Simulation summary

| crystal | symmetry | method | remark | result |
|---|---|---|---|---|
| monoclinic Mg₂Si₅N₈ | Cc | r2SCAN | signs depend on the cell's orientation | electronic EO coefficient r53^el -0.26 pm/V; electronic EO coefficient r33^el 0.23 pm/V; electronic EO coefficient r11^el 0.09 pm/V; electronic EO coefficient r21^el 0.07 pm/V; electronic EO coefficient r13^el -0.09 pm/V; electronic EO coefficient r51^el -0.09 pm/V |
| monoclinic Cu(C₄H₄N₂)(SCN) | P2₁ | r2SCAN and r2SCAN+rVV10 | signs depend on the cell's orientation | electronic EO coefficient r32^el -4.46 pm/V; electronic EO coefficient r22^el 3.83 pm/V; electronic EO coefficient r43^el -3.38 pm/V; electronic EO coefficient r12^el -1.07 pm/V; electronic EO coefficient r61^el -0.65 pm/V; electronic EO coefficient r52^el -0.63 pm/V |
| Cu2MgSiS4 | I-42m | r2SCAN | signs depend on the cell's orientation | electronic EO coefficient r41^el -0.01 pm/V; electronic EO coefficient r63^el -0.01 pm/V |
| BaSi7P10 | P1 | r2SCAN | signs depend on the cell's orientation | electronic EO coefficient r11^el 3.19 pm/V; electronic EO coefficient r32^el 3.08 pm/V; electronic EO coefficient r43^el 3.11 pm/V; electronic EO coefficient r51^el -2.26 pm/V; electronic EO coefficient r13^el -2.27 pm/V; electronic EO coefficient r62^el -1.70 pm/V |
| chalcopyrite AgGaS₂ | I-42d | r2SCAN | signs depend on the cell's orientation | electronic EO coefficient r41^el -1.60 pm/V; electronic EO coefficient r63^el -1.53 pm/V |
| cubic Na₃SbO₃ | I-43m | r2SCAN | signs depend on the cell's orientation | electronic EO coefficient r41^el 0.10 pm/V |
| Bi6TiO8(PO4)2 | C2 | r2SCAN | signs depend on the cell's orientation | electronic EO coefficient r22^el -0.25 pm/V; electronic EO coefficient r32^el -0.07 pm/V; electronic EO coefficient r43^el -0.07 pm/V; electronic EO coefficient r61^el -0.33 pm/V; electronic EO coefficient r12^el -0.34 pm/V; electronic EO coefficient r63^el 0.05 pm/V |
| tetragonal Mg₂HgZn₂Se₅ | I-4m2 | r2SCAN and r2SCAN+rVV10 | signs depend on the cell's orientation | electronic EO coefficient r51^el 2.87 pm/V; electronic EO coefficient r13^el 2.68 pm/V |
| tetragonal Ba₄SbPO | I4mm | r2SCAN and r2SCAN+rVV10 | signs depend on the cell's orientation | electronic EO coefficient r33^el -2.50 pm/V; electronic EO coefficient r51^el 1.09 pm/V; electronic EO coefficient r13^el 1.05 pm/V |
| α-quartz SiO₂ | - | r2SCAN | signs depend on the cell's orientation | electronic EO coefficient r11^el -0.24 pm/V; electronic EO coefficient r41^el 0.00 pm/V |
| monoclinic Cu₂Al₂TeSe₃ | C2 | r2SCAN | signs depend on the cell's orientation | electronic EO coefficient r43^el 0.51 pm/V; electronic EO coefficient r63^el 0.50 pm/V; electronic EO coefficient r32^el 0.51 pm/V; electronic EO coefficient r52^el 0.50 pm/V; electronic EO coefficient r41^el 0.50 pm/V; electronic EO coefficient r22^el 0.57 pm/V |
| monoclinic Cs₂CdV₂O₆Cl₂ | Cm | r2SCAN | signs depend on the cell's orientation | electronic EO coefficient r51^el 1.00 pm/V; electronic EO coefficient r13^el 0.90 pm/V; electronic EO coefficient r33^el 0.66 pm/V; electronic EO coefficient r21^el 0.60 pm/V; electronic EO coefficient r42^el 0.93 pm/V; electronic EO coefficient r62^el 0.59 pm/V |
| LiSrB3S6 | Cc | r2SCAN | signs depend on the cell's orientation | electronic EO coefficient r62^el -0.93 pm/V; electronic EO coefficient r51^el -0.31 pm/V; electronic EO coefficient r21^el -0.88 pm/V; electronic EO coefficient r11^el 0.77 pm/V; electronic EO coefficient r31^el -0.06 pm/V; electronic EO coefficient r42^el 0.47 pm/V |
| tetragonal Ca₄Al₆CrO₁₆ | I-4 | r2SCAN | signs depend on the cell's orientation | electronic EO coefficient r41^el 0.08 pm/V; electronic EO coefficient r63^el 0.08 pm/V; electronic EO coefficient r51^el -0.53 pm/V; electronic EO coefficient r13^el -0.53 pm/V |
| rhombohedral Ag₃AuS₂ | R32 | r2SCAN | signs depend on the cell's orientation | electronic EO coefficient r11^el -2.19 pm/V; electronic EO coefficient r41^el 0.00 pm/V |
| Zr3Pd4Sb4 | I-42m | r2SCAN | signs depend on the cell's orientation | electronic EO coefficient r41^el 1.56 pm/V; electronic EO coefficient r63^el 1.54 pm/V |
| Ta12MoO33 | C2 | r2SCAN | signs depend on the cell's orientation | electronic EO coefficient r32^el -0.13 pm/V; electronic EO coefficient r12^el 0.13 pm/V; electronic EO coefficient r41^el 0.02 pm/V; electronic EO coefficient r22^el 0.00 pm/V; electronic EO coefficient r63^el 0.02 pm/V; electronic EO coefficient r43^el -0.13 pm/V |
| zinc blende GaP | - | r2SCAN | signs depend on the cell's orientation | electronic EO coefficient r41^el -1.92 pm/V |
| tetragonal Mg₅TeSe₄ | I-4m2 | r2SCAN and r2SCAN+rVV10 | signs depend on the cell's orientation | electronic EO coefficient r13^el 0.90 pm/V; electronic EO coefficient r51^el 0.90 pm/V |
| orthorhombic CuGeON | Pmc2₁ | r2SCAN | signs depend on the cell's orientation | electronic EO coefficient r23^el 0.77 pm/V; electronic EO coefficient r33^el -1.24 pm/V; electronic EO coefficient r42^el 0.67 pm/V; electronic EO coefficient r51^el 0.33 pm/V; electronic EO coefficient r13^el 0.30 pm/V |
| orthorhombic La₂Hf₂O₇ | Cmc2₁ | r2SCAN | signs depend on the cell's orientation | electronic EO coefficient r13^el 0.07 pm/V; electronic EO coefficient r23^el 0.10 pm/V; electronic EO coefficient r33^el -0.21 pm/V; electronic EO coefficient r42^el 0.10 pm/V; electronic EO coefficient r51^el 0.07 pm/V |
| tetragonal Zr₂TiNi₄Sb₄ | I-42m | r2SCAN | signs depend on the cell's orientation | electronic EO coefficient r41^el 1.24 pm/V; electronic EO coefficient r63^el 1.21 pm/V |
| triclinic SrLa₅F₁₇ | P1 | r2SCAN | signs depend on the cell's orientation | electronic EO coefficient r23^el -0.11 pm/V; electronic EO coefficient r41^el 0.00 pm/V; electronic EO coefficient r42^el -0.11 pm/V; electronic EO coefficient r51^el 0.09 pm/V; electronic EO coefficient r43^el 0.01 pm/V; electronic EO coefficient r32^el 0.01 pm/V |
| monoclinic Li₂BeSiO₄ | Pc | r2SCAN | signs depend on the cell's orientation | electronic EO coefficient r11^el 0.27 pm/V; electronic EO coefficient r31^el 0.00 pm/V; electronic EO coefficient r21^el 0.01 pm/V; electronic EO coefficient r53^el 0.00 pm/V; electronic EO coefficient r62^el 0.01 pm/V; electronic EO coefficient r51^el -0.08 pm/V |